[GGA-PBEsol] V2AlC in R3m, (11-20) surface, 4.3 Å film: work function = 4.2 eV